First-principles data

[DFT (PBEsol)] PuOs2Si2 [I4/mmm]: density of states within about 0.2 eV of the Fermi energy = 2.059 states/eV per atom, near-EF spin polarization = 72.21 %, maximum site-projected spin moment = 4.783 μ_B
[r2SCAN-L] MgSc2Zn(110) [P4mm, #99], 4.4 Å thick film: density of states within about 0.2 eV of the Fermi energy = 1.243 states/eV per atom
[r2SCAN+D3(BJ)-ATM] Zr6PtPd [I4/mmm], (100) surface, 9.3 Å film: density of states within about 0.2 eV of the Fermi energy = 0.904 states/eV per atom
[DFT-LDA] PSiTa, (100) slab, ≈8-Å-thick layer, indices in the ordered crystal's lattice basis: density of states within about 0.2 eV of the Fermi energy = 0.444 states/eV per atom
[AM05] CoW2(101) [I4/mcm, #140], 7.4 Å thick film: density of states within about 0.2 eV of the Fermi energy = 1.106 states/eV per atom
[DFT (PBEsol)] Ag4Zn3(100) [I4/mmm, #139], 7.6 Å thick film: density of states within about 0.2 eV of the Fermi energy = 0.361 states/eV per atom
[DFT (PBEsol)] HfScZn2(110) [P4/mmm, #123], 6.9 Å thick film: density of states within about 0.2 eV of the Fermi energy = 1.122 states/eV per atom
[TM] CuGa2Ru [P4/mmm, #123]: density of states within about 0.2 eV of the Fermi energy = 0.302 states/eV per atom, average band velocity magnitude at EF = 6.431 10⁵ m/s